Relaxed structures from a DFT study of Be on Ga's site next to Li on Ga's site in Ga2O3 (C2/m)

They can include metastable forms and reference structures, such as a clean host or a free molecule. Learned potentials proposed many of the starting structures, and made any amorphous part.

A periodic cell (BeGa66LiO102, charge -2, net moment 1 μB), relaxed in DD-r2SCAN (26.5% exact exchange):
170
Lattice="-3.3153 -4.5262 -11.2031 -1.3831 -12.0698 5.6015 -10.7797 6.0349 -5.6015" pbc="T T T"
Ga -13.415 1.503 -15.161
O -12.948 -4.536 -13.384
O -12.954 -1.514 -13.395
O -12.961 1.496 -13.401
Ga -10.1 0.034 -12.853
Ga -10.091 -3.003 -12.842
O -9.113 -1.484 -12.575
O -9.106 -4.511 -12.537
Ga -13.285 -6.042 -12.227
Ga -13.287 -3.024 -12.234
Ga -13.32 -0.005 -12.245
O -5.33 -4.522 -11.579
O -11.424 -3.013 -11.561
O -11.435 0.002 -11.57
O -11.417 -6.032 -11.527
O -7.374 -3.012 -10.852
O -13.447 -7.533 -10.828
O -7.376 -6.03 -10.849
O -13.448 -4.539 -10.829
O -13.465 -1.515 -10.842
Ga -11.586 -10.547 -10.168
Ga -5.511 -6.038 -10.161
Ga -5.506 -3.013 -10.165
Ga -11.581 -1.52 -10.183
Ga -11.596 1.506 -10.171
Ga -11.593 -7.506 -10.068
Ga -11.589 -4.581 -10.087
O -9.692 -7.539 -9.868
O -3.607 -6.044 -9.856
O -9.698 -1.517 -9.866
O -9.693 -4.526 -9.783
O -9.703 1.491 -9.832
Ga -8.707 -9.034 -9.541
Ga -8.691 -6.039 -9.505
Ga -8.685 -3.015 -9.52
Ga -8.714 -0.018 -9.539
O -11.918 -12.063 -9.02
O -11.932 -9.056 -9.003
O -5.805 -7.565 -9.03
O -5.812 -4.523 -9.026
O -11.932 -3.027 -9.016
O -5.803 -1.492 -9.025
O -11.928 -0.015 -9.016
O -11.934 3.02 -9.033
O -11.887 -6.037 -8.874
O -8.265 -12.051 -7.782
O -8.301 -9.031 -7.773
O -8.094 -6.118 -7.84
O -8.161 -2.949 -7.828
O -8.276 -0.006 -7.777
Be -11.53 -6.139 -7.269
Ga -11.511 -3.054 -7.261
Ga -5.379 -1.504 -7.251
Ga -11.463 -0.03 -7.254
Ga -11.482 3.006 -7.273
Ga -5.391 -10.562 -7.245
Ga -11.458 -8.968 -7.239
Ga -5.425 -7.547 -7.249
Ga -5.456 -4.53 -7.233
O -4.407 -12.074 -6.963
O -10.512 -10.523 -6.959
O -4.403 -9.055 -6.969
O -10.576 -7.414 -6.989
O -4.425 -6.04 -6.984
O -10.654 -4.706 -7.012
O -4.414 -3.028 -6.986
O -10.506 -1.559 -6.969
O -10.501 1.496 -6.967
O -10.499 4.514 -6.966
Ga -8.666 -7.433 -6.666
Li -8.448 -4.549 -6.694
Ga -8.6 -13.566 -6.633
Ga -8.614 -10.527 -6.626
Ga -2.529 -3.028 -6.647
Ga -8.573 -1.586 -6.645
Ga -8.596 1.489 -6.626
O -6.718 -13.573 -5.975
O -6.723 -10.569 -5.964
O -12.814 -9.067 -5.97
O -12.747 -6.057 -6.042
O -6.706 1.52 -5.961
O -6.708 -7.584 -5.943
O -6.626 -4.521 -5.854
O -6.681 -1.465 -5.949
O -2.672 -1.508 -5.258
O -8.767 -12.075 -5.233
O -8.776 -9.085 -5.232
O -8.736 -6.154 -5.199
O -2.694 -4.535 -5.246
O -8.731 -2.883 -5.189
O -8.751 0.03 -5.233
O -8.759 3.019 -5.238
Ga -6.887 -12.054 -4.571
Ga -6.901 -9.025 -4.576
Ga -12.943 -7.535 -4.631
Ga -6.916 -6.011 -4.597
Ga -6.905 -3.041 -4.582
Ga -6.876 -0.013 -4.561
Ga -6.881 3.017 -4.567
O -11.021 -4.52 -4.372
O -4.987 -15.091 -4.271
O -4.987 -12.065 -4.254
O -4.99 -9.055 -4.238
O -11.081 -7.568 -4.22
O -4.996 -6.043 -4.205
O -4.985 -2.998 -4.212
O -11.081 -1.506 -4.222
O -4.971 0.017 -4.234
O -11.065 1.493 -4.241
Ga -4.018 -13.581 -3.964
Ga -4.011 -10.558 -3.955
Ga -10.074 -6.056 -3.998
Ga -4.033 -4.523 -3.956
Ga -10.054 -3.007 -3.967
Ga -3.994 -1.499 -3.959
Ga -10.072 -0.011 -3.951
Ga -10.094 3.009 -3.954
Ga -10.091 -9.071 -3.948
Ga -4.016 -7.544 -3.946
O -7.214 -10.554 -3.411
O -7.207 -7.546 -3.396
O -7.254 -4.525 -3.377
O -7.191 -1.495 -3.384
O -7.21 1.514 -3.408
O -3.571 -13.604 -2.209
O -3.563 -10.542 -2.199
O -9.648 -9.067 -2.181
O -3.552 -7.547 -2.181
O -9.678 -6.038 -2.206
O -3.556 -4.523 -2.189
O -9.655 -3.02 -2.184
O -3.547 -1.494 -2.191
O -3.554 1.522 -2.191
Ga -6.758 -10.568 -1.648
Ga -6.77 -7.539 -1.647
Ga -6.777 -4.523 -1.634
Ga -6.768 -1.502 -1.622
O -5.756 -12.067 -1.374
O -11.865 -4.53 -1.382
O -5.785 -3.016 -1.351
O -5.789 -9.05 -1.346
O -5.785 -6.032 -1.339
Ga -3.826 -12.077 -1.072
Ga -3.904 -9.054 -1.031
Ga -9.982 -7.547 -1.049
Ga -3.892 -6.029 -1.037
Ga -9.964 -4.533 -1.041
Ga -3.894 -3.007 -1.037
Ga -3.892 0.008 -1.031
O -2.025 -9.053 -0.361
O -8.107 -7.541 -0.363
O -2.018 -6.043 -0.36
O -8.113 -4.541 -0.354
O -2.022 -3.024 -0.371
O -4.042 -10.561 0.349
O -4.056 -7.546 0.37
O -10.15 -6.039 0.356
O -4.057 -4.53 0.368
Ga -2.152 -10.594 0.974
Ga -2.185 -7.552 1.048
Ga -2.18 -4.537 1.031
O -6.363 -9.044 1.363
O -6.373 -6.025 1.365
Ga -5.367 -10.55 1.642
Ga -5.391 -7.529 1.657
O -2.497 -12.069 2.158
O -2.504 -9.08 2.172
O -2.535 -6.041 2.195
Ga -2.072 -12.076 3.929
Ga -2.074 -9.059 3.939

A periodic cell (BeGa66LiO102, net moment 1 μB), relaxed in r2SCAN:
170
Lattice="-3.3555 -4.5596 -11.2827 -1.3864 -12.1589 5.6413 -10.8701 6.0794 -5.6413" pbc="T T T"
Ga -13.534 1.509 -15.265
O -13.044 -4.59 -13.465
O -13.047 -1.538 -13.485
O -13.074 1.503 -13.492
Ga -10.195 -3.029 -12.932
Ga -10.183 0.019 -12.943
O -9.194 -1.508 -12.654
O -9.19 -4.546 -12.646
Ga -13.409 -6.109 -12.309
Ga -13.382 -3.057 -12.31
Ga -13.395 -0.016 -12.327
O -5.381 -4.557 -11.673
O -11.523 -6.09 -11.587
O -11.518 -3.04 -11.612
O -11.517 -0.005 -11.636
O -13.557 -7.57 -10.903
O -7.446 -6.075 -10.929
O -13.552 -4.587 -10.872
O -7.45 -3.045 -10.924
O -13.563 -1.541 -10.902
Ga -5.561 -3.048 -10.254
Ga -11.703 -10.621 -10.232
Ga -5.557 -6.088 -10.245
Ga -11.673 -1.535 -10.231
Ga -11.688 1.517 -10.235
Ga -11.701 -7.561 -10.141
Ga -11.703 -4.623 -10.123
O -9.785 -7.595 -9.9
O -3.652 -6.093 -9.919
O -9.79 -4.559 -9.897
O -9.769 -1.522 -9.898
O -9.776 1.523 -9.908
Ga -8.793 -9.109 -9.618
Ga -8.796 -6.077 -9.634
Ga -8.79 -3.049 -9.621
Ga -8.786 0.006 -9.618
O -12.041 -12.146 -9.07
O -5.907 -7.609 -9.076
O -5.904 -4.567 -9.086
O -5.93 -1.533 -9.084
O -12.029 -0.013 -9.072
O -12.011 3.065 -9.103
O -12.023 -9.1 -9.043
O -11.982 -3.071 -9.019
O -11.908 -6.075 -8.833
O -8.321 -12.143 -7.854
O -8.378 -6.05 -7.863
O -8.405 -9.059 -7.827
O -8.443 -3.094 -7.814
O -8.334 -0.006 -7.839
Ga -5.433 -10.647 -7.297
Ga -11.567 -9.081 -7.277
Ga -5.422 -7.623 -7.304
Ga -5.39 -4.569 -7.322
Ga -5.436 -1.518 -7.314
Ga -11.574 0 -7.296
Ga -11.581 3.04 -7.318
Be -11.748 -6.243 -7.237
Ga -11.623 -3.019 -7.25
O -4.447 -12.169 -7.014
O -10.586 -10.613 -7.001
O -4.418 -9.143 -7.016
O -4.427 -6.102 -7.026
O -4.434 -3.031 -7.033
O -10.592 -1.529 -6.982
O -10.59 1.52 -7.014
O -10.584 4.551 -7.05
O -10.722 -7.471 -6.844
Ga -8.673 -13.667 -6.696
Ga -8.673 -10.612 -6.694
Ga -2.541 -3.051 -6.708
Ga -8.665 -1.521 -6.678
Ga -8.68 1.533 -6.685
Ga -8.683 -7.529 -6.634
Ga -8.542 -4.6 -6.609
O -10.737 -4.553 -6.413
O -12.919 -6.09 -6.122
O -6.785 -13.678 -6.02
O -6.787 -10.64 -6.016
O -12.938 -9.143 -6.021
O -6.747 -7.64 -6.015
O -6.691 -4.506 -6.005
O -6.769 -1.508 -6.008
O -6.792 1.521 -6.006
O -8.841 -12.156 -5.288
O -8.831 -9.11 -5.29
O -8.715 -6.059 -5.344
O -2.706 -4.573 -5.278
O -8.761 -3.015 -5.273
O -2.703 -1.505 -5.302
O -8.837 -0.005 -5.271
O -8.841 3.037 -5.293
O -11.053 -4.505 -4.949
Ga -13.073 -7.588 -4.685
Ga -6.964 -12.16 -4.601
Ga -6.942 -9.111 -4.613
Ga -6.965 -6.08 -4.563
Ga -6.889 -3.02 -4.577
Ga -6.952 0.009 -4.588
Ga -6.968 3.055 -4.599
O -11.142 -7.608 -4.497
O -5.048 -15.211 -4.289
O -5.058 -12.167 -4.284
O -5.037 -9.12 -4.283
O -5.042 -6.076 -4.274
O -4.999 -3.023 -4.262
O -11.153 -1.53 -4.277
O -5.041 0.002 -4.269
O -11.163 1.508 -4.255
Ga -4.064 -13.69 -4.01
Ga -4.072 -10.645 -3.99
Ga -10.163 -9.105 -3.999
Ga -4.058 -7.595 -3.986
Li -10.053 -6.104 -4.048
Ga -4.043 -4.564 -3.977
Ga -10.109 -3.022 -4.03
Ga -4.021 -1.501 -3.987
Ga -10.167 -0.005 -3.958
Ga -10.165 3.032 -3.979
O -7.304 -10.638 -3.449
O -7.279 -7.612 -3.435
O -7.252 -4.531 -3.427
O -7.285 -1.509 -3.413
O -7.299 1.528 -3.428
O -3.6 -13.699 -2.242
O -3.621 -10.616 -2.222
O -9.726 -9.114 -2.227
O -3.598 -7.587 -2.21
O -9.741 -6.08 -2.22
O -3.572 -4.556 -2.202
O -9.752 -3.076 -2.25
O -3.553 -1.506 -2.213
O -3.569 1.531 -2.219
Ga -6.846 -10.64 -1.673
Ga -6.855 -7.583 -1.66
Ga -6.837 -4.547 -1.643
Ga -6.831 -1.507 -1.63
O -5.839 -12.154 -1.393
O -5.872 -9.112 -1.371
O -5.845 -6.073 -1.365
O -11.951 -4.556 -1.39
O -5.832 -3.026 -1.361
Ga -3.918 -12.167 -1.112
Ga -3.984 -9.102 -1.069
Ga -10.043 -7.551 -1.112
Ga -10.022 -4.625 -1.095
Ga -3.925 -3.031 -1.052
Ga -3.917 0.008 -1.056
Ga -3.939 -6.072 -1.041
O -2.118 -9.086 -0.383
O -2.045 -6.086 -0.353
O -2.041 -3.046 -0.363
O -8.174 -7.599 -0.349
O -8.168 -4.544 -0.341
O -4.128 -10.639 0.342
O -4.109 -7.596 0.373
O -10.219 -6.068 0.392
O -4.095 -4.56 0.367
Ga -2.265 -10.67 0.913
Ga -2.211 -7.603 1.047
Ga -2.205 -4.565 1.049
O -6.442 -9.11 1.377
O -6.436 -6.065 1.382
Ga -5.456 -10.629 1.655
Ga -5.457 -7.587 1.66
O -2.422 -12.134 2.134
O -2.426 -9.183 2.161
O -2.555 -6.092 2.213
Ga -2.057 -12.154 3.943
Ga -2.079 -9.131 3.968

A periodic cell (BeGa66LiO102, charge -1), relaxed in r2SCAN:
170
Lattice="-3.3555 -4.5596 -11.2827 -1.3864 -12.1589 5.6413 -10.8701 6.0794 -5.6413" pbc="T T T"
Ga -13.533 1.524 -15.266
O -13.052 -4.572 -13.456
O -13.055 -1.51 -13.502
O -13.053 1.529 -13.498
Ga -10.17 -3.024 -12.966
Ga -10.191 0.025 -12.946
O -9.191 -4.547 -12.659
O -9.195 -1.497 -12.674
Ga -13.421 -6.075 -12.287
Ga -13.411 -3.017 -12.343
Ga -13.437 0.012 -12.343
O -11.524 -3.024 -11.678
O -11.537 0.016 -11.653
O -5.389 -4.554 -11.638
O -11.493 -6.088 -11.541
O -7.455 -6.073 -10.921
O -13.534 -4.594 -10.868
O -7.439 -3.021 -10.933
O -13.589 -1.505 -10.948
O -13.514 -7.545 -10.848
Ga -11.607 -7.74 -10.397
Ga -11.636 -4.458 -10.262
Ga -11.687 -1.456 -10.268
Ga -11.69 -10.677 -10.233
Ga -5.571 -6.076 -10.218
Ga -5.559 -3.027 -10.229
Ga -11.698 1.541 -10.238
O -9.752 -4.52 -9.958
O -9.805 -7.58 -9.895
O -3.646 -6.075 -9.922
O -9.788 -1.504 -9.95
O -9.791 1.516 -9.905
Ga -8.785 -9.101 -9.6
Ga -8.787 -6.049 -9.572
Ga -8.759 -3.005 -9.593
Ga -8.791 -0.001 -9.607
O -12.043 -12.171 -9.081
O -12.014 -9.105 -9.106
O -5.87 -7.616 -9.086
O -5.878 -4.546 -9.082
O -12.088 -2.949 -9.147
O -5.877 -1.498 -9.085
O -12.051 0.024 -9.075
O -12.058 3.046 -9.074
O -11.833 -5.585 -8.569
O -8.195 -6.161 -7.898
O -8.261 -2.993 -7.881
O -8.331 -12.137 -7.837
O -8.38 -9.095 -7.824
O -8.358 -0.023 -7.83
O -11.008 -4.871 -7.511
Ga -11.693 -3.087 -7.381
Ga -5.44 -13.678 -7.305
Ga -5.445 -10.636 -7.295
Ga -11.574 -9.051 -7.308
Ga -5.466 -7.596 -7.298
Ga -5.479 -4.551 -7.285
Ga -5.443 -1.513 -7.3
Ga -11.561 -0.045 -7.304
Ga -11.578 3.019 -7.306
O -4.451 -12.157 -6.993
O -10.608 -10.603 -7.028
O -4.443 -9.12 -7.013
O -10.694 -7.493 -6.982
Be -11.656 -6.258 -6.993
O -4.458 -6.078 -7.042
O -4.44 -3.032 -7.041
O -10.63 -1.615 -7.031
O -10.594 1.494 -7.008
O -10.587 4.542 -7.004
Li -8.444 -4.592 -6.765
Ga -8.67 -13.664 -6.681
Ga -8.693 -10.607 -6.67
Ga -8.743 -7.498 -6.714
Ga -2.547 -3.035 -6.683
Ga -8.68 -1.614 -6.696
Ga -8.676 1.487 -6.679
O -6.774 -13.665 -6.007
O -6.782 -10.638 -6.001
O -12.922 -9.128 -6.002
O -6.768 -7.631 -5.988
O -12.871 -6.124 -5.976
O -6.757 -1.495 -5.988
O -6.774 1.518 -6.005
O -6.676 -4.556 -5.911
O -8.841 -12.152 -5.276
O -8.85 -9.141 -5.277
O -8.824 -6.176 -5.265
O -2.723 -4.557 -5.286
O -2.713 -1.518 -5.279
O -8.838 0.012 -5.274
O -8.836 3.039 -5.286
O -8.822 -2.936 -5.239
Ga -6.972 -6.065 -4.651
Ga -6.941 -12.141 -4.6
Ga -6.956 -9.094 -4.609
Ga -13.073 -7.592 -4.595
Ga -6.973 -3.067 -4.632
Ga -6.948 -0.026 -4.599
Ga -6.943 3.021 -4.608
O -11.114 -4.556 -4.374
O -5.019 -15.185 -4.291
O -5.022 -12.151 -4.271
O -5.025 -9.119 -4.264
O -5.032 0.01 -4.26
O -11.153 1.507 -4.254
O -11.181 -7.616 -4.221
O -5.039 -6.09 -4.231
O -5.045 -3.028 -4.228
O -11.17 -1.515 -4.233
Ga -4.045 -13.672 -3.96
Ga -4.042 -10.628 -3.958
Ga -10.173 -9.128 -3.978
Ga -4.038 -7.597 -3.973
Ga -10.148 -6.101 -4.022
Ga -4.066 -4.557 -3.983
Ga -10.138 -3.029 -3.983
Ga -4.049 -1.516 -3.972
Ga -10.153 -0.009 -3.962
Ga -10.178 3.04 -3.988
O -7.283 -10.63 -3.436
O -7.285 -7.6 -3.431
O -7.339 -4.568 -3.43
O -7.286 -1.52 -3.406
O -7.297 1.515 -3.447
O -3.536 -13.67 -2.205
O -3.587 -10.626 -2.187
O -9.712 -9.146 -2.2
O -3.562 -7.609 -2.193
O -9.735 -6.103 -2.224
O -3.595 -4.554 -2.198
O -9.731 -3.039 -2.172
O -3.579 -1.509 -2.196
O -3.578 1.532 -2.201
Ga -6.819 -10.648 -1.664
Ga -6.828 -7.604 -1.672
Ga -6.786 -4.577 -1.71
Ga -6.816 -1.514 -1.645
O -5.812 -12.159 -1.379
O -5.841 -9.121 -1.356
O -5.824 -6.094 -1.356
O -11.96 -4.561 -1.375
O -5.847 -3.045 -1.336
Ga -10.062 -7.625 -1.062
Ga -10.061 -4.6 -1.091
Ga -3.886 -12.159 -1.035
Ga -3.945 -9.12 -1.022
Ga -3.916 -6.079 -1.045
Ga -3.924 -3.029 -1.034
Ga -3.924 0.01 -1.031
O -2.043 -9.137 -0.353
O -8.169 -7.602 -0.364
O -2.034 -6.088 -0.353
O -8.159 -4.601 -0.418
O -2.039 -3.047 -0.358
O -4.079 -10.645 0.37
O -4.087 -7.605 0.374
O -10.217 -6.068 0.353
O -4.096 -4.558 0.375
Ga -2.175 -10.663 1.035
Ga -2.194 -4.566 1.049
Ga -2.195 -7.603 1.058
O -6.417 -9.114 1.377
O -6.425 -6.068 1.368
Ga -5.422 -10.636 1.667
Ga -5.432 -7.588 1.672
O -2.546 -12.15 2.22
O -2.53 -9.134 2.203
O -2.561 -6.082 2.215
Ga -2.086 -12.171 3.988

A periodic cell (BeGa66LiO102, charge -2, net moment 1 μB), relaxed in r2SCAN:
170
Lattice="-3.3555 -4.5596 -11.2827 -1.3864 -12.1589 5.6413 -10.8701 6.0794 -5.6413" pbc="T T T"
Ga -13.538 1.514 -15.266
O -13.056 -4.569 -13.478
O -13.062 -1.525 -13.489
O -13.069 1.508 -13.496
Ga -10.186 -3.024 -12.935
Ga -10.195 0.036 -12.946
O -9.2 -1.493 -12.668
O -9.194 -4.544 -12.629
Ga -13.403 -6.086 -12.313
Ga -13.405 -3.046 -12.321
Ga -13.439 -0.004 -12.333
O -5.385 -4.555 -11.659
O -11.519 -6.077 -11.605
O -11.527 -3.036 -11.639
O -11.538 0.002 -11.649
O -13.564 -7.586 -10.903
O -7.448 -6.074 -10.928
O -13.567 -4.573 -10.906
O -7.446 -3.033 -10.932
O -13.583 -1.527 -10.921
Ga -11.688 -10.623 -10.239
Ga -5.566 -6.083 -10.232
Ga -11.69 -4.609 -10.154
Ga -5.562 -3.035 -10.237
Ga -11.684 -1.532 -10.249
Ga -11.699 1.517 -10.242
Ga -11.692 -7.559 -10.137
O -9.778 -7.594 -9.937
O -3.647 -6.088 -9.923
O -9.777 -4.557 -9.857
O -9.785 -1.528 -9.936
O -9.79 1.503 -9.901
Ga -8.787 -9.102 -9.607
Ga -8.77 -6.083 -9.567
Ga -8.763 -3.035 -9.581
Ga -8.794 -0.017 -9.606
O -12.032 -12.151 -9.085
O -12.042 -9.12 -9.066
O -5.871 -7.621 -9.093
O -5.878 -4.557 -9.09
O -12.043 -3.048 -9.076
O -5.869 -1.503 -9.09
O -12.04 -0.014 -9.08
O -12.046 3.043 -9.097
O -11.988 -6.075 -8.929
O -8.168 -6.157 -7.889
O -8.227 -2.978 -7.88
O -8.33 -12.141 -7.838
O -8.365 -9.099 -7.829
O -8.34 -0.007 -7.834
Ga -5.442 -10.641 -7.3
Ga -11.553 -9.03 -7.291
Ga -5.474 -7.603 -7.302
Be -11.606 -6.16 -7.304
Ga -5.511 -4.563 -7.284
Ga -11.587 -3.108 -7.308
Ga -5.43 -1.515 -7.304
Ga -11.559 -0.04 -7.307
Ga -11.579 3.024 -7.327
O -4.45 -12.164 -7.015
O -10.602 -10.599 -7.012
O -4.446 -9.123 -7.021
O -10.666 -7.465 -7.036
O -4.468 -6.084 -7.037
O -10.739 -4.753 -7.047
O -4.457 -3.051 -7.039
O -10.595 -1.579 -7.02
O -10.592 1.501 -7.018
O -10.59 4.545 -7.017
Ga -8.676 -13.667 -6.683
Ga -8.69 -10.606 -6.676
Ga -8.745 -7.492 -6.714
Li -8.563 -4.583 -6.731
Ga -2.558 -3.05 -6.695
Ga -8.649 -1.598 -6.696
Ga -8.672 1.499 -6.676
O -12.853 -6.101 -6.081
O -6.777 -13.673 -6.016
O -6.783 -10.645 -6.005
O -12.92 -9.132 -6.01
O -6.769 -7.637 -5.985
O -6.742 -1.479 -5.989
O -6.766 1.53 -6.001
O -6.691 -4.555 -5.897
O -8.842 -12.162 -5.274
O -8.851 -9.149 -5.274
O -2.723 -4.568 -5.285
O -2.701 -1.519 -5.298
O -8.826 0.028 -5.273
O -8.835 3.041 -5.278
O -8.809 -6.193 -5.242
O -8.805 -2.914 -5.232
Ga -13.048 -7.59 -4.663
Ga -6.946 -12.143 -4.603
Ga -6.961 -9.092 -4.609
Ga -6.975 -6.055 -4.632
Ga -6.964 -3.064 -4.616
Ga -6.936 -0.012 -4.593
Ga -6.94 3.04 -4.599
O -11.107 -4.553 -4.411
O -5.031 -15.202 -4.302
O -5.032 -12.154 -4.283
O -5.036 -9.121 -4.267
O -5.017 0.016 -4.262
O -11.156 1.506 -4.268
O -11.172 -7.623 -4.246
O -5.04 -6.087 -4.234
O -5.03 -3.02 -4.24
O -11.17 -1.517 -4.25
Ga -4.056 -13.68 -3.989
Ga -4.049 -10.635 -3.981
Ga -10.174 -9.138 -3.975
Ga -4.053 -7.599 -3.973
Ga -10.151 -6.103 -4.025
Ga -4.069 -4.556 -3.982
Ga -10.131 -3.025 -3.995
Ga -4.03 -1.51 -3.984
Ga -10.154 -0.01 -3.977
Ga -10.176 3.032 -3.979
O -7.284 -10.631 -3.436
O -7.277 -7.6 -3.423
O -7.325 -4.558 -3.403
O -7.262 -1.508 -3.41
O -7.281 1.525 -3.432
O -3.592 -13.704 -2.225
O -3.585 -10.621 -2.215
O -9.717 -9.134 -2.197
O -3.576 -7.6 -2.197
O -9.747 -6.082 -2.222
O -3.577 -4.555 -2.205
O -9.725 -3.043 -2.2
O -3.569 -1.505 -2.206
O -3.576 1.533 -2.207
Ga -6.812 -10.646 -1.663
Ga -6.824 -7.595 -1.662
Ga -6.833 -4.556 -1.65
Ga -6.823 -1.513 -1.636
O -5.803 -12.156 -1.386
O -5.835 -9.116 -1.36
O -5.833 -6.076 -1.351
O -11.956 -4.564 -1.399
O -5.832 -3.038 -1.364
Ga -3.857 -12.166 -1.08
Ga -10.062 -7.603 -1.058
Ga -3.932 -9.12 -1.043
Ga -3.925 -6.073 -1.046
Ga -10.041 -4.566 -1.048
Ga -3.926 -3.03 -1.045
Ga -3.924 0.008 -1.039
O -2.039 -9.121 -0.364
O -8.17 -7.596 -0.365
O -2.033 -6.089 -0.36
O -8.175 -4.571 -0.354
O -2.037 -3.047 -0.371
O -4.077 -10.639 0.348
O -4.088 -7.602 0.369
O -10.228 -6.082 0.356
O -4.089 -4.563 0.367
Ga -2.171 -10.673 0.975
Ga -2.195 -4.571 1.04
Ga -2.198 -7.61 1.052
O -6.411 -9.111 1.374
O -6.421 -6.07 1.376
Ga -5.408 -10.629 1.655
Ga -5.43 -7.586 1.67
O -2.52 -12.156 2.173
O -2.526 -9.149 2.185
O -2.56 -6.087 2.209
Ga -2.082 -12.166 3.955
Ga -2.085 -9.126 3.963
